Calculations on a Br substitutional on Se (Br(Se)) (next to 2 Bi and 1 Sb) in BiSbSe2Te in P-1 (site fraction 1/12) with MACE-MPA-0+D3(BJ) (machine-learned potential) yield a substitutional energy of -0.52 eV. Calculations on a (001) slab of Sc2TaNbGe2 (around 15 angstroms thick, outermost scandium swapped out for zirconium) with DFT (r2SCAN) yield a workfunction of 2.76 eV. Calculations on a neutral Ni monovacancy (V(Ni)) (12-fold site) in Ni6BSi2 in P31m (cell size N_atoms = 27) with hybrid DFT (HSE06) yield an electronic density of states near the Fermi level (within about 0.4 eV) of 0.288 states/eV per atom. Calculations on the (110) surface plane of Ta5W in P4/mmm (4.6 Å thin film) with HISS yield a calculated band gap Eg of 0.00 eV. With DFT (r2SCAN), we obtain for a neutral Al-on-Sb antisite (Al(Sb)) (next to 4 Ga) in Ga3AlAs2Sb2 in Pm (cell size N_atoms = 32) an average outward breathing displacement of the defect's nearest neighbours of -0.121 Å and a maximum atomic displacement in the host lattice of 0.169 Å. With vdW-DF2, we obtain for a (010) slab of TaMoSi (~12 Å slab cut parallel to {100} of the tetragonal parent structure, with Nb occupying the outermost Ta sites) a workfunction of 3.77 eV. With MS0, we obtain for Pt substituting for In in YInO3 in P63cm (1 in 6) a net μ_spin per cell of 1.002 μB and a largest on-site spin moment of 0.510 μB. With DD-r²SCANH, we obtain for a Cl substitutional on Fe (Cl(Fe)) (site 2 of 2) in FeSi2 (iron disilicide) in Cmce (site fraction 1/16) a calculated widest gap in the density of states around EF of 0.278 eV, a calculated highest occupied to lowest unoccupied eigenvalue gap of 0.278 eV, a net μ_spin per cell of 1 μB and a largest on-site spin moment of 0.614 μB. Experimentally, undoped FeSi2 (β, Cmce) has a band gap of 0.87 eV (pseudo-direct, approximate). Calculations on the (100) surface of Al4PAs2Sb in I-42m (5.7 Å film) with hybrid DFT (HSE06) yield an average nearest-neighbor distance of 2.490 Å, a z_max − z_min of the slab's atomic positions of 3.876 Å and a shortest interatomic contact of 2.425 Å. With DFT-PBEsol, we obtain for a neutral Pd monovacancy (V(Pd)) (site 8 of 8) in Pd4Au2Ag in P1 (cell size N_atoms = 28) an electronic density of states near the Fermi level (within about 0.4 eV) of 1.024 states/eV per atom. Calculations on the (010) surface plane of Ba2PdPH in P2_1/m (6.6 Å thin film) with hybrid DFT (HSE06) yield a γ_surf of 0.55 J m⁻². Calculations on the (100) surface plane of ScZrSi in P4/nmm (4.0 Å thin film) with hybrid DFT (HSE06) yield an electronic density of states near the Fermi level (within about 0.2 eV) of 1.266 states/eV per atom. With hybrid DFT (HSE06), we obtain for the (11-20) surface plane of Ba6Sr8Ni in R-3 (11.3 Å thin film) an electronic density of states near the Fermi level (within about 0.2 eV) of 1.050 states/eV per atom. With EAM (force field), we obtain for Ti5Pd in Cmmm a K0 of 126 GPa. Calculations on Ga2Al2B2As5P in C2 with DFT (r2SCAN) yield a mean atomic volume of 19.2 Å^3/atom. With DFT (r2SCAN), we obtain for a Bi substitutional on Zr (Bi(Zr)) (site 3 of 3) in Hf3Zr5N8 in R-3m (site fraction 1/10) a unit cell dimension a of 6.501 Å, a c lattice constant of 15.96 Å, an average distance from the dopant site to its 6 nearest neighbors of 2.428 Å and a change in average atomic volume of 2.306 %.